Computed values

With PBEsol on HSE06 geometries, we obtain for the V_Si–Te_Si pair in silicon (charge -1, spin 1/2, about Cs symmetry, nucleus: Si with 3 Si at 2.35 to 2.36 Å and 1 Te at 2.62 Å, 4.52 Å from the atom with the most spin, mean of 2 alike) (remark: the isotropic part lacks core polarization) an isotropic hyperfine interaction with the ²⁹Si nucleus of -11.8 MHz and a ²⁹Si anisotropic HFCC A_aniso (A∥ = A_iso + 2A_aniso) of -2.96 MHz.

With transition-state theory on ωB97M-V//r2SCAN+rVV10, we obtain for the reaction O-[C8H11O2Si]* + MoO2Cl2 → O-MoOCl2(O[C8H11O2Si])* at a full inhibitor layer of trimethoxy(phenyl)silane (bound by SiPh(OMe)3 + H* → SiC8H11O2* + CH4O; 2.1 per nm²), less one molecule per cell, on amorphous SiO2 with 4.1 OH per 100 Å² of surface (1.45 nm² cell, gas at 10 Pa) (remark: not checked against measurements; one patch of a glass that a learned potential made; the reference layer relaxed to a lower form; the slab has a lower form; with estimated vibrations) a log10(k/s⁻¹) from the adsorbed state at 400 °C of -1.7.

With r2SCAN+rVV10, we obtain for the clean α-Al2O3(0001) surface with an adsorbed Ta_4 cluster (lowest flat-lying form) (remark: the flat form isn't level) a minimum Ta–Ta distance within the cluster of 2.53 angstrom, a shortest bond length to surface O of 2.11 angstrom, an overall charge state of the cluster from Bader charge analysis of 1.24 e, a Hirshfeld net spin population N↑ − N↓ of the cluster of 0.6 μ_B and an adhesion energy relative to the free cluster frozen in its supported geometry (positive = bound) of 9.10 eV.

Calculations on iridium with RPBE (remark: not checked against measurements) yield a SF, summed over both spins of 81.0 Å⁻², a ⟨vF⟩ of 8.17 ×10⁵ m/s and a Fermi-level DOS per atom of 0.958 states/(eV atom).

Calculations on an unsupported (110) film with a thickness of 3.04 nm, made of nickel monoaluminide (space group Pm-3m, #221) (15 atomic layers, with 8.6 N atoms/nm² adsorbed in an ordered layer on the top face, 300 K, current along [001]) with PBEsol on rescaled r2SCAN geometries (remark: not checked against measurements) yield a width-normalised Sharvin conductance GSh/W of 31.3 G₀/nm, a specific ballistic conductance Gb/A of 0.798 ×10¹⁵ S/m², a specific ballistic conductance (G/A) divided by its bulk value of 0.802, an electrical conductivity normalized to the bulk value for the same constant relaxation time of 0.626 and a ballistic conductance normalized to the clean-film value in the same crystallographic direction of 0.834.

With HSE06 ΔSCF on r2SCAN geometries, we obtain for an In atom (with a share of the trapped electrons; neighbours O at 2.16, 2.22, 2.31 and 2.41 Å; nearest metal In at 3.19 Å; 1.85 Å from the defect) at an O vacancy (charge 0; the missing O was bonded to 3 In; nearest metals In at 1.9 Å, In at 2.0 Å, In at 2.3 Å, In at 3.5 Å and In at 3.8 Å) in amorphous In-Ga-Zn oxide (In:Ga:Zn = 10:1:1) (remark: not checked against measurements; a learned potential made the glass; it may ionize in a larger cell) a core-electron binding energy shift ΔCEBE of In 3d from the In mean in the defect-free film of -0.44 eV.

Calculations on RuCp adsorbed on Ru(10-11) with r2SCAN+rVV10//rev-vdW-DF2 (remark: the same calculation in rev-vdW-DF2 missed its lab check) yield an energy of formation from Ru(s), CH4(g) and H2(g) of 4.79 eV.

Calculations on the gas-phase dissociative ionization e⁻ + GeH2(OMe)2 → GeH(OMe)2⁺ + H + 2 e⁻ with CCSD(T)//ωB97X-D3(BJ) (remark: not checked against measurements) yield a thermochemical threshold Eth(0 K) of 10.55 eV.